lanthanum orthotantalate (space group C2/c) was studied in PBEsol, where its shear modulus (Hill average) equals 63.91 GPa, its Young's modulus (Hill average) equals 167.1 GPa, its Poisson's ratio (Hill average) equals 0.307, its longitudinal speed of sound in a polycrystal equals 5.406 km/s, its transverse speed of sound in a polycrystal equals 2.853 km/s and its elastic Debye temperature equals 398.5 K. Within SevenNet-l3i5 (machine-learned potential), ZnBi2O4 (space group C2/m) is found to have a shear modulus (Hill average) of 23.89 GPa, a Young's modulus (Hill average) of 61.44 GPa, a Poisson's ratio (Hill average) of 0.286, a longitudinal speed of sound in a polycrystal of 3.105 km/s, a transverse speed of sound in a polycrystal of 1.700 km/s and an elastic Debye temperature of 225.4 K. TiTaPtAl3 (space group Amm2) was studied in PET-OMAD-S (machine-learned potential), where its shear modulus (Hill average) equals 63.85 GPa, its Young's modulus (Hill average) equals 167.4 GPa, its Poisson's ratio (Hill average) equals 0.311, its longitudinal speed of sound in a polycrystal equals 5.062 km/s, its transverse speed of sound in a polycrystal equals 2.653 km/s and its elastic Debye temperature equals 355.1 K. Within PET-MAD-S 1.6 (machine-learned potential), La3Y5ScGa6 (space group F222) is found to have a shear modulus (Hill average) of 16.62 GPa, a Young's modulus (Hill average) of 45.19 GPa, a highest zone-centre vibration of the computed cell of 229.5 cm⁻¹, an energy of mixing from LaSc2Ga2 and LaY2Ga2 in the I4/mmm structure of 4.472 meV/atom, a Poisson's ratio (Hill average) of 0.360 and a longitudinal speed of sound in a polycrystal of 3.726 km/s. Y4BiTe3 (space group I4/mmm) was studied in MACE-MPA-0 (machine-learned potential), where its shear modulus (Hill average) equals 23.76 GPa, its Young's modulus (Hill average) equals 62.44 GPa, its elastic constant C11 equals 137.4 GPa, its elastic constant C12 equals 15.10 GPa, its elastic constant C13 equals 15.81 GPa and its elastic constant C33 equals 135.7 GPa. Within EAM (force field), Ag2Al7 (space group P-31m) is found to have a shear modulus (Hill average) of 27.49 GPa, a Young's modulus (Hill average) of 75.19 GPa, an elastic constant C11 of 134.2 GPa, an elastic constant C12 of 76.89 GPa, an elastic constant C13 of 72.35 GPa and an elastic constant C33 of 138.7 GPa. Cd4HfSn3O12 (space group P-1) was studied in SevenNet-0 (machine-learned potential), where its shear modulus (Hill average) equals 69.02 GPa, its Young's modulus (Hill average) equals 181.8 GPa, its highest zone-centre vibration of the computed cell equals 694.4 cm⁻¹, its energy of mixing from CdSnO3 and CdHfO3 in the Pnma structure equals -3.393 meV/atom, its Poisson's ratio (Hill average) equals 0.317 and its longitudinal speed of sound in a polycrystal equals 5.781 km/s. Ru2Co5 (space group R-3m) was studied in PET-OMat-S (machine-learned potential), where its shear modulus (Hill average) equals 108.1 GPa, its Young's modulus (Hill average) equals 276.9 GPa, its elastic constant C11 equals 399.6 GPa, its elastic constant C12 equals 149.9 GPa, its elastic constant C13 equals 100.5 GPa and its elastic constant C33 equals 392.2 GPa. Sc8BiSbTe6 (space group Fmm2) was studied in PET-OMat-S (machine-learned potential), where its shear modulus (Hill average) equals 33.33 GPa, its Young's modulus (Hill average) equals 84.88 GPa, its highest zone-centre vibration of the computed cell equals 232.3 cm⁻¹, its energy of mixing from Sc4SbTe3 and Sc4BiTe3 in the Pmm2 structure equals -0.398 meV/atom, its Poisson's ratio (Hill average) equals 0.273 and its longitudinal speed of sound in a polycrystal equals 4.311 km/s. SiBiTe3 (space group P-31m) was studied in BEEF-vdW, where its shear modulus (Hill average) equals 6.75 GPa, its Young's modulus (Hill average) equals 16.85 GPa, its elastic constant C11 equals 46.95 GPa, its elastic constant C12 equals 15.41 GPa, its elastic constant C13 equals 2.97 GPa and its elastic constant C33 equals 6.79 GPa. PdFePt5 (space group Cm) was studied in SevenNet-0 (machine-learned potential), where its shear modulus (Hill average) equals 44.29 GPa, its Young's modulus (Hill average) equals 124.2 GPa, its highest zone-centre vibration of the computed cell equals 180.6 cm⁻¹, its Poisson's ratio (Hill average) equals 0.402, its longitudinal speed of sound in a polycrystal equals 3.864 km/s and its transverse speed of sound in a polycrystal equals 1.562 km/s. Ru9Ir (space group P-6m2) was studied in MACE-MPA-0 (machine-learned potential), where its shear modulus (Hill average) equals 213.3 GPa, its Young's modulus (Hill average) equals 534.9 GPa, its elastic constant C11 equals 688.1 GPa, its elastic constant C12 equals 213.0 GPa, its elastic constant C13 equals 204.1 GPa and its elastic constant C33 equals 640.5 GPa. MoMn2Ga (space group P4/mmm) was studied in SevenNet-0 (machine-learned potential), where its shear modulus (Hill average) equals 48.69 GPa, its Young's modulus (Hill average) equals 130.2 GPa, its elastic constant C11 equals 158.9 GPa, its elastic constant C12 equals 106.9 GPa, its elastic constant C13 equals 110.1 GPa and its elastic constant C33 equals 257.7 GPa. Al3InGa4P6Sb2 (space group Pm) was studied in PET-OMat-S (machine-learned potential), where its shear modulus (Hill average) equals 37.16 GPa, its Young's modulus (Hill average) equals 93.47 GPa, its highest zone-centre vibration of the computed cell equals 424.7 cm⁻¹, its energy of mixing from In2Ga2P3Sb and Al2Ga2P3Sb in the R3m structure equals 1.833 meV/atom, its Poisson's ratio (Hill average) equals 0.258 and its Vickers hardness (empirical estimate) equals 5.611 GPa. Cs2GeI4 (space group I4/mmm) was studied in PET-OMat-S+D3(BJ) (machine-learned potential), where its shear modulus (Hill average) equals 6.39 GPa, its Young's modulus (Hill average) equals 16.65 GPa, its elastic constant C11 equals 33.61 GPa, its elastic constant C12 equals 4.56 GPa, its elastic constant C13 equals 5.76 GPa and its elastic constant C33 equals 27.68 GPa. Within PBEsol, Rb2LiTiCl6 (space group P-3m1) is found to have a shear modulus (Hill average) of 4.61 GPa, a Young's modulus (Hill average) of 12.55 GPa, an elastic constant C11 of 30.41 GPa, an elastic constant C12 of 10.99 GPa, an elastic constant C13 of 4.01 GPa and an elastic constant C33 of 37.49 GPa.